compound	system	functional	remark	change in adsorption energy from the clean surface (positive if weaker) [eV]
Ru(Me-amd)2(CO)2 adsorbed on Ru(10-15) precovered with 5.9 Al per nm²	1.69 nm² cell, Me-amd: N,N'-dimethylacetamidinate	rev-vdW-DF2	this method missed its lab check on clean surfaces; an adsorbed state may be short-lived; the clean surface was searched harder than the layer; it binds differently on the clean surface	1.51
MoO2F2 adsorbed on Mo(110) precovered with 3.6 C2H5 per nm²	1.12 nm² cell	rev-vdW-DF2	this method missed its lab check on clean surfaces; it may split as it lands	0.14
IrCl₃ on Ir(111) with 9.7 preadsorbed O atoms per nm²	lateral cell area: 1.03 nm²	optB88-vdW//rev-vdW-DF2	the same calculation in rev-vdW-DF2 missed its lab check on clean surfaces; the layer rearranges into a higher form than its reference, and a lower one may exist; it may split as it lands; the search may have missed a lower arrangement of the layer	1.93